Calculated properties

[PBE] SnGeSi14 (P-42m), neutral Si vacancy (site 5 of 5), 32-atom cell: calculated E_LUMO − E_HOMO = 0.000 eV
[optB88-vdW] Ge2Si (P-1), antimony on the germanium site (site 3 of 4), on 1 of 16 sublattice sites: calculated E_LUMO − E_HOMO = 0.000 eV
[PBE+D3(BJ)] Mo2S3Se (P-3m1), neutral missing sulfur atom (site 1 of 3), 36-atom supercell: calculated E_LUMO − E_HOMO = 0.000 eV
[r2SCAN] Ga2ScN3 (P63mc), silicon on the nitrogen site (next to 3 Ga and 1 Sc), on 1 of 24 sublattice sites: calculated E_LUMO − E_HOMO = 0.000 eV
[HSE06] Sn2SSe3 (P2/m), antimony on the tin site (site 3 of 4), 12.5% Sb doping (remark: doubtful: the step to a band edge, which was taken from another method's bands, may not hold here): calculated E_LUMO − E_HOMO = 0.000 eV
[PBEsol] TlCuZrN2 (P-4m2), neutral interstitial zirconium, 40-atom supercell: calculated E_LUMO − E_HOMO = 0.000 eV
[rev-vdW-DF2] CdZnAs4 (F222), germanium on the arsenic site, on 1 of 16 sublattice sites: calculated E_LUMO − E_HOMO = 0.000 eV
[r2SCAN] lonsdaleite Ge, nitrogen at a substitutional site, doped with 6.25% nitrogen and biaxially strained by -2% in the (0001) plane: calculated E_LUMO − E_HOMO = 0.000 eV
[PBEsol] GaAlNP (P3m1), under +2% of biaxial strain in the (0001) plane (on the ordered crystal's own axes): calculated E_LUMO − E_HOMO = 0.000 eV
[PBE0@PBE] Sn2GeSi3N8 (Pm), carbon on the nitrogen site (site 6 of 8), 6.25% C doping: calculated E_LUMO − E_HOMO = 2.812 eV, total spin moment per cell = 1 μ_B, largest atomic spin magnetic moment = 0.249 μ_B
[LDA] Mo2SSe3 (P-6m2), chlorine on the sulfur site, on 1 of 6 sublattice sites: calculated E_LUMO − E_HOMO = 0.000 eV
[TPSS] InGaAlAs3 (Pm), lead on the aluminum site (site 1 of 2), on 1 of 4 sublattice sites: calculated E_LUMO − E_HOMO = 0.000 eV
[PBEsol] InAl2As3 (P3m1), neutral missing arsenic atom (next to 3 Al and 1 In), 54-atom supercell (remark: doubtful: the moment doesn't fit the electron count, so bands are partly filled on this k-mesh): calculated E_LUMO − E_HOMO = 0.000 eV
[PBE+D3(BJ)] In3GaPAs3 (Pmm2): calculated E_LUMO − E_HOMO = 0.032 eV
[HSEsol] Mg3CdZn2O6 (P3m1), nitrogen on the oxygen site (site 2 of 6), 16.7% N doping: calculated E_LUMO − E_HOMO = 0.000 eV
[LDA] Ga2PSb (P-4m2), Si substituting for P, 1 in 8: calculated E_LUMO − E_HOMO = 0.000 eV
[r2SCAN] VCr2AlO6 (R3), gallium on the aluminum site, on 1 of 4 sublattice sites (remark: not the ground state): calculated E_LUMO − E_HOMO = 0.908 eV
[LDA] In3GaTeSe3 (P3m1): calculated E_LUMO − E_HOMO = 0.058 eV
[PBEsol] NbP (I41md), selenium on the phosphorus site, on 1 of 18 sublattice sites: calculated E_LUMO − E_HOMO = 0.000 eV
[r2SCAN] SnSSe (C2), antimony on the tin site (next to 2 S and 4 Se), on 1 of 8 sublattice sites: calculated E_LUMO − E_HOMO = 0.000 eV
[PBEsol0] CdInAlO4 (R3m), nitrogen on the oxygen site (site 4 of 4), on 1 of 16 sublattice sites: calculated E_LUMO − E_HOMO = 0.000 eV, total spin moment per cell = 1 μ_B, largest atomic spin magnetic moment = 0.541 μ_B
[r2SCAN] In2PAs (R3m), Si substituting for In (next to 4 As), 25% Si: calculated E_LUMO − E_HOMO = 0.000 eV
[PBE] SnSiGe2 (P3m1), neutral tin-on-germanium antisite (site 1 of 6), 36-atom supercell: calculated E_LUMO − E_HOMO = 0.000 eV
[PBE+D3] SnSi2 (P3m1): calculated E_LUMO − E_HOMO = 0.076 eV